Simulation summary

HSE06 + Boltzmann transport with a constant mean free path gives Li2AuGa in F-43m (r2SCAN-relaxed structure) (remark: the same calculation in r2SCAN missed its lab check) an apparent carrier density from the size of the mean Hall coefficient at 295 K of 11.3 ×10²² cm⁻³ and a Hall mobility at 295 K per nm of mean free path of 0.624 cm²/(V s).
r2SCAN + spin-orbit coupling + Boltzmann transport with a constant mean free path gives Mg2Pb in Pnma (structure optimized with r2SCAN, axes chosen so that c > a > b) (remark: the same calculation in r2SCAN missed its lab check) an apparent carrier density from the size of the mean Hall coefficient at 295 K of 0.837 ×10²² cm⁻³ and a Hall mobility at 295 K per nm of mean free path of 2.41 cm²/(V s).
r2SCAN + Boltzmann transport with a constant mean free path gives ZrSiTe in P4/nmm (r2SCAN-relaxed structure) (remark: this method missed its lab check; without dispersion, so weakly bound layers or chains may lie too far apart; so anisotropic that a polycrystal's value can lie far from the mean) an apparent carrier density from the size of the mean Hall coefficient at 295 K of 0.709 ×10²² cm⁻³ and a Hall mobility at 295 K per nm of mean free path of 3.02 cm²/(V s).
PBEsol + Boltzmann transport with a constant mean free path gives full-Heusler LiIrGa2 (r2SCAN-relaxed structure) (remark: the same calculation in r2SCAN missed its lab check) an apparent carrier density from the size of the mean Hall coefficient at 295 K of 22.4 ×10²² cm⁻³ and a Hall mobility at 295 K per nm of mean free path of 0.345 cm²/(V s).
PBEsol + Boltzmann transport with a constant mean free path gives PtHg4 in Im-3m (r2SCAN-relaxed structure) (remark: the same calculation in r2SCAN missed its lab check) an apparent carrier density from the size of the mean Hall coefficient at 295 K of 0.416 ×10²² cm⁻³ and a Hall mobility at 295 K per nm of mean free path of 4.61 cm²/(V s).
HSE06 + Boltzmann transport with a constant mean free path gives orthorhombic OsB2 in Pmmn (r2SCAN structure, axes a < c < b) (remark: the same calculation in r2SCAN missed its lab check; the mean Hall coefficient's sign depends on the scattering that is assumed) an apparent carrier density from the size of the mean Hall coefficient at 295 K of 17.9 ×10²² cm⁻³ and a Hall mobility at 295 K per nm of mean free path of 0.197 cm²/(V s).
LAK + Boltzmann transport with a constant mean free path gives beta1-Cu3Al in Fm-3m (r2SCAN structure) (remark: the same calculation in r2SCAN missed its lab check; the lattice has imaginary phonons at 295 K in one or more functionals) an apparent carrier density from the size of the mean Hall coefficient at 295 K of 12.3 ×10²² cm⁻³ and a Hall mobility at 295 K per nm of mean free path of 0.707 cm²/(V s).
r2SCAN + Boltzmann transport with a constant mean free path gives Sc4NCl6 in Pbam (r2SCAN cell and atomic positions, with b > a > c) (remark: this method missed its lab check; so anisotropic that a polycrystal's value can lie far from the mean; numerically unsure, as it hardly conducts in one direction) an apparent carrier density from the size of the mean Hall coefficient at 295 K of 0.315 ×10²² cm⁻³.
HSE06 + Boltzmann transport with a constant mean free path predicts that D024 HfPt3 (r2SCAN-relaxed structure) (remark: the same calculation in r2SCAN missed its lab check) has an apparent carrier density from the size of the mean Hall coefficient at 295 K of 0.813 ×10²² cm⁻³ and a Hall mobility at 295 K per nm of mean free path of 1.04 cm²/(V s).
HSE06 + Boltzmann transport with a constant mean free path gives NbNiB in Cmcm (r2SCAN cell and atomic positions, with b > a > c) (remark: the same calculation in r2SCAN missed its lab check; the mean Hall coefficient's sign depends on the scattering that is assumed; so anisotropic that a polycrystal's value can lie far from the mean) an apparent carrier density from the size of the mean Hall coefficient at 295 K of 2.44 ×10²² cm⁻³ and a Hall mobility at 295 K per nm of mean free path of 1.32 cm²/(V s).
PBEsol + Boltzmann transport with a constant mean free path predicts that BaGe3 in P63/mmc (r2SCAN-relaxed structure) (remark: the same calculation in r2SCAN missed its lab check; so anisotropic that a polycrystal's value can lie far from the mean) has an apparent carrier density from the size of the mean Hall coefficient at 295 K of 0.741 ×10²² cm⁻³ and a Hall mobility at 295 K per nm of mean free path of 4.82 cm²/(V s).
r2SCAN + Boltzmann transport with a constant mean free path predicts that Na3B20 in Cmmm (r2SCAN cell and atomic positions, with b > a > c) (remark: this method missed its lab check; so anisotropic that a polycrystal's value can lie far from the mean) has an apparent carrier density from the size of the mean Hall coefficient at 295 K of 0.430 ×10²² cm⁻³ and a Hall mobility at 295 K per nm of mean free path of 3.95 cm²/(V s).
LAK + Boltzmann transport with a constant mean free path predicts that Heusler Cu2ZrAl (r2SCAN-relaxed structure) (remark: the same calculation in r2SCAN missed its lab check) has an apparent carrier density from the size of the mean Hall coefficient at 295 K of 3.19 ×10²² cm⁻³ and a Hall mobility at 295 K per nm of mean free path of 1.57 cm²/(V s).
r2SCAN + spin-orbit coupling + Boltzmann transport with a constant mean free path gives HfOsP in P-62m (r2SCAN-relaxed structure) (remark: the same calculation in r2SCAN missed its lab check; so anisotropic that a polycrystal's value can lie far from the mean) an apparent carrier density from the size of the mean Hall coefficient at 295 K of 1.97 ×10²² cm⁻³ and a Hall mobility at 295 K per nm of mean free path of 1.67 cm²/(V s).
HSE06 + Boltzmann transport with a constant mean free path gives NbNiP2 in Pnma (structure optimized with r2SCAN, axes chosen so that c > a > b) (remark: the same calculation in r2SCAN missed its lab check) an apparent carrier density from the size of the mean Hall coefficient at 295 K of 1.18 ×10²² cm⁻³ and a Hall mobility at 295 K per nm of mean free path of 2.00 cm²/(V s).
r2SCAN + spin-orbit coupling + Boltzmann transport with a constant mean free path gives rock-salt YSe (r2SCAN-relaxed structure) (remark: the same calculation in r2SCAN missed its lab check; the lattice has imaginary phonons at 295 K in one or more functionals) an apparent carrier density from the size of the mean Hall coefficient at 295 K of 2.67 ×10²² cm⁻³ and a Hall mobility at 295 K per nm of mean free path of 2.18 cm²/(V s).
r2SCAN + Boltzmann transport with a constant mean free path gives L12 TiIr3 in Pm-3m (r2SCAN structure) (remark: this method missed its lab check) an apparent carrier density from the size of the mean Hall coefficient at 295 K of 3.51 ×10²² cm⁻³ and a Hall mobility at 295 K per nm of mean free path of 2.21 cm²/(V s).
r2SCAN + Boltzmann transport with a constant mean free path predicts that Heusler ScPd2In in Fm-3m (r2SCAN structure) (remark: this method missed its lab check; the lattice has imaginary phonons at 295 K in one or more functionals) has an apparent carrier density from the size of the mean Hall coefficient at 295 K of 6.27 ×10²² cm⁻³ and a Hall mobility at 295 K per nm of mean free path of 0.998 cm²/(V s).
HSE06 + Boltzmann transport with a constant mean free path predicts that fluorite-type PtGa2 in Fm-3m (r2SCAN-relaxed structure) (remark: the same calculation in r2SCAN missed its lab check) has an apparent carrier density from the size of the mean Hall coefficient at 295 K of 11.7 ×10²² cm⁻³ and a Hall mobility at 295 K per nm of mean free path of 0.659 cm²/(V s).
LAK + Boltzmann transport with a constant mean free path gives SrCo2Al9 in P6/mmm (r2SCAN-relaxed structure) (remark: the same calculation in r2SCAN missed its lab check) an apparent carrier density from the size of the mean Hall coefficient at 295 K of 0.582 ×10²² cm⁻³ and a Hall mobility at 295 K per nm of mean free path of 3.14 cm²/(V s).
PBEsol + Boltzmann transport with a constant mean free path gives SrCu2Ge2 in I4/mmm (r2SCAN-relaxed structure) (remark: the same calculation in r2SCAN missed its lab check) an apparent carrier density from the size of the mean Hall coefficient at 295 K of 8.62 ×10²² cm⁻³ and a Hall mobility at 295 K per nm of mean free path of 0.559 cm²/(V s).
PBEsol + Boltzmann transport with a constant mean free path gives NiGe2 in Cmce (r²SCAN geometry, cell setting with c < b < a) (remark: the same calculation in r2SCAN missed its lab check) an apparent carrier density from the size of the mean Hall coefficient at 295 K of 9.64 ×10²² cm⁻³ and a Hall mobility at 295 K per nm of mean free path of 0.527 cm²/(V s).
r2SCAN + Boltzmann transport with a constant mean free path predicts that YAlGe in Cmcm (r²SCAN meta-GGA geometry, axes labelled b, c, a from longest to shortest) (remark: this method missed its lab check; so anisotropic that a polycrystal's value can lie far from the mean) has an apparent carrier density from the size of the mean Hall coefficient at 295 K of 1.55 ×10²² cm⁻³ and a Hall mobility at 295 K per nm of mean free path of 1.93 cm²/(V s).
LAK + Boltzmann transport with a constant mean free path gives CaZn2Al2 in I4/mmm (r2SCAN-relaxed structure) (remark: the same calculation in r2SCAN missed its lab check) an apparent carrier density from the size of the mean Hall coefficient at 295 K of 3.90 ×10²² cm⁻³ and a Hall mobility at 295 K per nm of mean free path of 1.36 cm²/(V s).
r2SCAN + spin-orbit coupling + Boltzmann transport with a constant mean free path predicts that LaMgGa in P-62m (r2SCAN-relaxed structure) (remark: the same calculation in r2SCAN missed its lab check; so anisotropic that a polycrystal's value can lie far from the mean) has an apparent carrier density from the size of the mean Hall coefficient at 295 K of 0.169 ×10²² cm⁻³ and a Hall mobility at 295 K per nm of mean free path of 2.65 cm²/(V s).
r2SCAN + spin-orbit coupling + Boltzmann transport with a constant mean free path gives Ba7Al13 in P-3m1 (r2SCAN structure) (remark: the same calculation in r2SCAN missed its lab check; so anisotropic that a polycrystal's value can lie far from the mean) an apparent carrier density from the size of the mean Hall coefficient at 295 K of 1.05 ×10²² cm⁻³ and a Hall mobility at 295 K per nm of mean free path of 1.82 cm²/(V s).
r2SCAN + spin-orbit coupling + Boltzmann transport with a constant mean free path predicts that CaPdSn2 in Cmcm (r²SCAN meta-GGA geometry, axes labelled b, c, a from longest to shortest) (remark: the same calculation in r2SCAN missed its lab check) has an apparent carrier density from the size of the mean Hall coefficient at 295 K of 3.99 ×10²² cm⁻³ and a Hall mobility at 295 K per nm of mean free path of 0.855 cm²/(V s).
HSE06 + Boltzmann transport with a constant mean free path gives LaRh3B2 in P6/mmm (r2SCAN-relaxed structure) (remark: the same calculation in r2SCAN missed its lab check; so anisotropic that a polycrystal's value can lie far from the mean) an apparent carrier density from the size of the mean Hall coefficient at 295 K of 1.37 ×10²² cm⁻³ and a Hall mobility at 295 K per nm of mean free path of 4.13 cm²/(V s).
PBEsol + Boltzmann transport with a constant mean free path gives LuPt2Si in Pnma (r²SCAN geometry, cell setting with c < b < a) (remark: the same calculation in r2SCAN missed its lab check) an apparent carrier density from the size of the mean Hall coefficient at 295 K of 1.72 ×10²² cm⁻³ and a Hall mobility at 295 K per nm of mean free path of 1.62 cm²/(V s).
HSE06 + Boltzmann transport with a constant mean free path gives B1 YP (r2SCAN-relaxed structure) (remark: the same calculation in r2SCAN missed its lab check; its Fermi surface is small, so slight doping could change this greatly) an apparent carrier density from the size of the mean Hall coefficient at 295 K of 0.205 ×10²² cm⁻³ and a Hall mobility at 295 K per nm of mean free path of 1.95 cm²/(V s).
PBEsol + Boltzmann transport with a constant mean free path predicts that Ti6Si2B in P-62m (r2SCAN-relaxed structure) (remark: the same calculation in r2SCAN missed its lab check; so anisotropic that a polycrystal's value can lie far from the mean) has an apparent carrier density from the size of the mean Hall coefficient at 295 K of 1.48 ×10²² cm⁻³.
r2SCAN + spin-orbit coupling + Boltzmann transport with a constant mean free path gives tetragonal Ta5Si3 (r2SCAN-relaxed structure) (remark: the same calculation in r2SCAN missed its lab check) an apparent carrier density from the size of the mean Hall coefficient at 295 K of 1.31 ×10²² cm⁻³ and a Hall mobility at 295 K per nm of mean free path of 2.60 cm²/(V s).